Calculated properties

At the r²SCAN with independent particles and HSE06's gap, where absorption reaches 1 per μm level, BaWO2F4 [Cm] (gap: HSE06, wavelength: 589, thickness: 500) (remark: by direct transitions alone, 0.19 eV above the indirect gap) shows an optical absorption edge taken at α = 1 μm⁻¹ of 5.90 eV.
According to r²SCAN+rVV10 with independent particles and G0W0's gap, where absorption reaches 1 per μm, β-Be(OH)2 (gap: G0W0, wavelength: 157, thickness: 500) (remark: 0.38 eV above the gap) has an optical absorption edge taken at α = 1 μm⁻¹ of 9.50 eV.
According to r²SCAN with independent particles and r²SCAN's gap, where absorption reaches 1 per μm, SnS [P213] (gap: own, wavelength: 589, thickness: 500) (remark: by direct transitions alone, 0.05 eV above the indirect gap) has an optical absorption edge taken at α = 1 μm⁻¹ of 2.02 eV.
According to r²SCAN+rVV10 with independent particles and HSE06's gap, where absorption reaches 1 per μm, RbAuI3 [C2/m] (remark: by direct transitions alone, 0.07 eV above the indirect gap) has an optical absorption edge taken at α = 1 μm⁻¹ of 0.94 eV.
According to r²SCAN+rVV10 with independent particles and HSE06's gap, where absorption reaches 1 per μm, CsCuHfSe3 [Cmcm] has an optical absorption edge taken at α = 1 μm⁻¹ of 1.18 eV.
According to r²SCAN+rVV10 with independent particles and HSE06's gap, where absorption reaches 1 per μm, In2TiOF4 [Pnma] (remark: by direct transitions alone, 0.21 eV above the indirect gap) has an optical absorption edge taken at α = 1 μm⁻¹ of 2.62 eV.
According to r²SCAN+rVV10 with independent particles and HSE06's gap, where absorption reaches 1 per μm, Janus SnSeS [P3m1] (remark: by direct transitions alone, 0.58 eV above the indirect gap) has an optical absorption edge taken at α = 1 μm⁻¹ of 2.21 eV.
At the r²SCAN+rVV10 with independent particles and r²SCAN+rVV10's gap, where absorption reaches 1 per μm level, defect chalcopyrite CdGa2Se4 [I-4] shows an optical absorption edge taken at α = 1 μm⁻¹ of 2.01 eV.
According to r²SCAN+rVV10 with independent particles and HSE06's gap, where absorption reaches 1 per μm, RbInSi2S6 [I4/mcm] (gap: HSE06, wavelength: 589, thickness: 500) (remark: 0.50 eV above the gap) has an optical absorption edge taken at α = 1 μm⁻¹ of 4.53 eV.
According to PBEsol with independent particles and HSE06's gap, where absorption reaches 1 per μm, Cs2S2O7 [P1] (gap: HSE06, wavelength: 589, thickness: 500) has an optical absorption edge taken at α = 1 μm⁻¹ of 8.04 eV.
At the r²SCAN with independent particles and HSE06's gap, where absorption reaches 1 per μm level, Rb2KTaOS3 [Cm] (gap: HSE06, wavelength: 1064, thickness: 500) shows an optical absorption edge taken at α = 1 μm⁻¹ of 3.95 eV.
According to an independent-particle absorption spectrum (r²SCAN+D3, shifted to HSE06's gap), K3NbS4 [I-43m] has an optical absorption edge taken at α = 1 μm⁻¹ of 3.10 eV, an independent-particle electronic dielectric constant of 4.40, a polarization-dependent absorption edge shift of 0.00 eV and a calculated absorption onset relative to the band gap of 0.00 eV.